Computed values

When monoclinic Y4Ni2InSi4 (space group #12) is calculated with DFT-r2SCAN, the ω_p,mid/ω_p,max (principal values) is 0.87, the flat-surface solar absorptance is 49 %, the localised surface plasmon Q factor (−ε_1/ε_2) for 1064 nm light is 0.00, the R(1064 nm) is 54 % and the polarization contrast in reflectance at 1064 nm is 6 points.

We ran DFT-r2SCAN on TiTa2C3 (space group P-3m1) and found that its ω_p,mid/ω_p,max (principal values) is 0.97, its flat-surface solar absorptance is 42 %, its visible light transmittance of a film 10 nm thick is 50 %, its localised surface plasmon Q factor (−ε_1/ε_2) for 633 nm light is 0.19, its R(633 nm) is 43 % and its polarization contrast in reflectance at 633 nm is 2 points.

We ran DFT-r2SCAN on tetragonal ThAu2Si2 (space group #139) and found that its ω_p,mid/ω_p,max (principal values) is 1, its flat-surface solar absorptance is 44 %, its visible light transmittance of a film 10 nm thick is 18 %, its localised surface plasmon Q factor (−ε_1/ε_2) for 633 nm light is 0.00, its R(633 nm) is 53 % and its polarization contrast in reflectance at 633 nm is 3 points.

We ran DFT-r2SCAN on ScHf6N (space group C2/c) and found that its ω_p,mid/ω_p,max (principal values) is 0.75, its flat-surface solar absorptance is 46 %, its visible light transmittance of a film 10 nm thick is 22 %, its localised surface plasmon Q factor (−ε_1/ε_2) for 633 nm light is 0.00, its R(633 nm) is 52 % and its polarization contrast in reflectance at 633 nm is 2 points.

When tetragonal Tm3Sb (space group #86) is calculated with DFT-r2SCAN, the ω_p,mid/ω_p,max (principal values) is 0.60, the flat-surface solar absorptance is 50 %, the visible light transmittance of a film 10 nm thick is 37 %, the localised surface plasmon Q factor (−ε_1/ε_2) for 633 nm light is 0.041, the R(633 nm) is 49 % and the polarization contrast in reflectance at 633 nm is 1 points.

We ran DFT-r2SCAN on GeAs3Se6 (space group R3) and found that its ω_p,mid/ω_p,max (principal values) is 1, its flat-surface solar absorptance is 66 %, its localised surface plasmon Q factor (−ε_1/ε_2) for 1064 nm light is 0.00, its R(1064 nm) is 29 % and its polarization contrast in reflectance at 1064 nm is 8 points.

When orthorhombic Nb8Mo (space group #69) is calculated with r²SCAN+rVV10, the ω_p,mid/ω_p,max (principal values) is 0.96, the flat-surface solar absorptance is 31 %, the visible light transmittance of a film 10 nm thick is 19 %, the localised surface plasmon Q factor (−ε_1/ε_2) for 633 nm light is 0.13, the R(633 nm) is 58 % and the polarization contrast in reflectance at 633 nm is 0 points.

We ran DFT-r2SCAN on tetragonal Ag2BiCuSe4 (space group #82) and found that its ω_p,mid/ω_p,max (principal values) is 1, its flat-surface solar absorptance is 68 %, its visible light transmittance of a film 10 nm thick is 69 %, its localised surface plasmon Q factor (−ε_1/ε_2) for 633 nm light is 0.00, its R(633 nm) is 22 % and its polarization contrast in reflectance at 633 nm is 1 points.

When Ca8Fe3N8 (space group C2/m) is calculated with DFT-r2SCAN (remark: only rough, in a semimetal), the ω_p,mid/ω_p,max (principal values) is 0.86.

We ran DFT-r2SCAN on monoclinic SrCaPd (space group #14) and found that its ω_p,mid/ω_p,max (principal values) is 0.98, its flat-surface solar absorptance is 40 %, its visible light transmittance of a film 10 nm thick is 53 %, its localised surface plasmon Q factor (−ε_1/ε_2) for 633 nm light is 0.89, its R(633 nm) is 62 % and its polarization contrast in reflectance at 633 nm is 7 points.

When hexagonal AlZr4N3 (space group #194) is calculated with DFT-r2SCAN, the ω_p,mid/ω_p,max (principal values) is 0.95, the flat-surface solar absorptance is 37 %, the visible light transmittance of a film 10 nm thick is 20 %, the localised surface plasmon Q factor (−ε_1/ε_2) for 633 nm light is 0.19, the R(633 nm) is 63 % and the polarization contrast in reflectance at 633 nm is 4 points.

We ran DFT-r2SCAN on tetragonal HgCd2 (space group #139) and found that its ω_p,mid/ω_p,max (principal values) is 1, its flat-surface solar absorptance is 19 %, its visible light transmittance of a film 10 nm thick is 15 %, its localised surface plasmon Q factor (−ε_1/ε_2) for 633 nm light is 1.12, its R(633 nm) is 76 % and its polarization contrast in reflectance at 633 nm is 14 points.

We ran DFT-r2SCAN on rhombohedral Sc2N (space group #166) and found that its ω_p,mid/ω_p,max (principal values) is 1, its flat-surface solar absorptance is 53 %, its visible light transmittance of a film 10 nm thick is 47 %, its localised surface plasmon Q factor (−ε_1/ε_2) for 633 nm light is 0.00, its R(633 nm) is 48 % and its polarization contrast in reflectance at 633 nm is 13 points.

We ran r²SCAN+rVV10 on Heusler ScCu2In and found that its ω_p,mid/ω_p,max (principal values) is 1, its flat-surface solar absorptance is 47 %, its visible light transmittance of a film 10 nm thick is 37 %, its localised surface plasmon Q factor (−ε_1/ε_2) for 633 nm light is 0.23, its R(633 nm) is 55 % and its polarization contrast in reflectance at 633 nm is 0 points.

When Li6MgPd12 (space group R-3) is calculated with r²SCAN+rVV10, the ω_p,mid/ω_p,max (principal values) is 0.78, the flat-surface solar absorptance is 37 %, the visible light transmittance of a film 10 nm thick is 25 %, the localised surface plasmon Q factor (−ε_1/ε_2) for 1064 nm light is 0.36, the R(1064 nm) is 68 % and the polarization contrast in reflectance at 1064 nm is 5 points.

We ran DFT-r2SCAN on Sc4SbS2 (space group Cmcm) and found that its ω_p,mid/ω_p,max (principal values) is 0.85, its flat-surface solar absorptance is 50 %, its visible light transmittance of a film 10 nm thick is 40 %, its localised surface plasmon Q factor (−ε_1/ε_2) for 633 nm light is 0.00, its R(633 nm) is 46 % and its polarization contrast in reflectance at 633 nm is 1 points.

We ran r²SCAN+rVV10 on orthorhombic AgSn2Se3 (space group #71) and found that its ω_p,mid/ω_p,max (principal values) is 0.76, its flat-surface solar absorptance is 51 %, its visible light transmittance of a film 10 nm thick is 16 %, its localised surface plasmon Q factor (−ε_1/ε_2) for 633 nm light is 0.00, its R(633 nm) is 50 % and its polarization contrast in reflectance at 633 nm is 4 points.

When orthorhombic TiTa2Mo (space group #71) is calculated with r²SCAN+rVV10, the ω_p,mid/ω_p,max (principal values) is 0.80, the flat-surface solar absorptance is 36 %, the visible light transmittance of a film 10 nm thick is 26 %, the localised surface plasmon Q factor (−ε_1/ε_2) for 633 nm light is 0.27, the R(633 nm) is 58 % and the polarization contrast in reflectance at 633 nm is 6 points.

When tetragonal BaAu2Sn2 (space group #129) is calculated with DFT-r2SCAN, the ω_p,mid/ω_p,max (principal values) is 1, the flat-surface solar absorptance is 39 %, the visible light transmittance of a film 10 nm thick is 34 %, the localised surface plasmon Q factor (−ε_1/ε_2) for 633 nm light is 0.33, the R(633 nm) is 55 % and the polarization contrast in reflectance at 633 nm is 14 points.

We ran DFT-r2SCAN on HfTi3 (space group P63/mmc) and found that its ω_p,mid/ω_p,max (principal values) is 1, its flat-surface solar absorptance is 40 %, its visible light transmittance of a film 10 nm thick is 16 %, its localised surface plasmon Q factor (−ε_1/ε_2) for 633 nm light is 0.00, its R(633 nm) is 59 % and its polarization contrast in reflectance at 633 nm is 9 points.

We ran DFT-r2SCAN on cubic TiW3 (space group #225) and found that its ω_p,mid/ω_p,max (principal values) is 1, its flat-surface solar absorptance is 36 %, its visible light transmittance of a film 200 nm thick is 0.00 %, its localised surface plasmon Q factor (−ε_1/ε_2) for 555 nm light is 0.00, its R(555 nm) is 54 % and its polarization contrast in reflectance at 555 nm is 0 points.

When hexagonal Lu6FeBi2 (space group #189) is calculated with r²SCAN+rVV10, the ω_p,mid/ω_p,max (principal values) is 0.93, the flat-surface solar absorptance is 51 %, the visible light transmittance of a film 10 nm thick is 32 %, the localised surface plasmon Q factor (−ε_1/ε_2) for 633 nm light is 0.00, the R(633 nm) is 42 % and the polarization contrast in reflectance at 633 nm is 8 points.

When NiPdSi2 (space group Pmc21) is calculated with r²SCAN+rVV10, the ω_p,mid/ω_p,max (principal values) is 0.86, the flat-surface solar absorptance is 45 %, the visible light transmittance of a film 10 nm thick is 24 %, the localised surface plasmon Q factor (−ε_1/ε_2) for 633 nm light is 0.00, the R(633 nm) is 47 % and the polarization contrast in reflectance at 633 nm is 5 points.

When rhombohedral Li3Ti4O8 (space group #166) is calculated with DFT-r2SCAN (remark: only rough, in a semimetal), the ω_p,mid/ω_p,max (principal values) is 0.79.

We ran DFT-r2SCAN on tetragonal La2O (space group #123) and found that its ω_p,mid/ω_p,max (principal values) is 0.97, its flat-surface solar absorptance is 27 %, its visible light transmittance of a film 10 nm thick is 33 %, its localised surface plasmon Q factor (−ε_1/ε_2) for 633 nm light is 1.11, its R(633 nm) is 73 % and its polarization contrast in reflectance at 633 nm is 4 points.

We ran DFT-r2SCAN on Bi3S4 (space group R-3m) and found that its ω_p,mid/ω_p,max (principal values) is 1, its flat-surface solar absorptance is 56 %, its visible light transmittance of a film 10 nm thick is 35 %, its localised surface plasmon Q factor (−ε_1/ε_2) for 633 nm light is 0.00, its R(633 nm) is 34 % and its polarization contrast in reflectance at 633 nm is 4 points.

When trigonal Ni2ZnSi2 (space group #164) is calculated with DFT-r2SCAN, the ω_p,mid/ω_p,max (principal values) is 0.97, the flat-surface solar absorptance is 48 %, the visible light transmittance of a film 10 nm thick is 24 %, the localised surface plasmon Q factor (−ε_1/ε_2) for 633 nm light is 0.00, the R(633 nm) is 46 % and the polarization contrast in reflectance at 633 nm is 2 points.

When Ti3P-type Nb3Si is calculated with DFT-r2SCAN, the ω_p,mid/ω_p,max (principal values) is 0.97, the flat-surface solar absorptance is 39 %, the visible light transmittance of a film 10 nm thick is 18.1 %, the localised surface plasmon Q factor (−ε_1/ε_2) for 555 nm light is 0.01, the R(555 nm) is 56 % and the polarization contrast in reflectance at 555 nm is 3 points.

When tetragonal HfSeI (space group #131) is calculated with DFT-r2SCAN, the ω_p,mid/ω_p,max (principal values) is 0.23, the flat-surface solar absorptance is 65 %, the visible light transmittance of a film 10 nm thick is 60 %, the localised surface plasmon Q factor (−ε_1/ε_2) for 633 nm light is 0.00, the R(633 nm) is 26 % and the polarization contrast in reflectance at 633 nm is 4 points.

We ran r²SCAN+rVV10 on NiGeSb (space group P21/c) and found that its ω_p,mid/ω_p,max (principal values) is 0.99, its flat-surface solar absorptance is 40 %, its visible light transmittance of a film 10 nm thick is 12 %, its localised surface plasmon Q factor (−ε_1/ε_2) for 633 nm light is 0.00, its R(633 nm) is 61 % and its polarization contrast in reflectance at 633 nm is 8 points.

When tetragonal YCo2Si2 (space group #139) is calculated with r²SCAN+rVV10, the ω_p,mid/ω_p,max (principal values) is 0.67, the flat-surface solar absorptance is 45 %, the visible light transmittance of a film 10 nm thick is 40 %, the localised surface plasmon Q factor (−ε_1/ε_2) for 633 nm light is 0.19, the R(633 nm) is 49 % and the polarization contrast in reflectance at 633 nm is 24 points.

When orthorhombic HfCoSi (space group #62) is calculated with DFT-r2SCAN, the ω_p,mid/ω_p,max (principal values) is 0.97, the flat-surface solar absorptance is 48 %, the visible light transmittance of a film 10 nm thick is 23 %, the localised surface plasmon Q factor (−ε_1/ε_2) for 633 nm light is 0.00, the R(633 nm) is 51 % and the polarization contrast in reflectance at 633 nm is 4 points.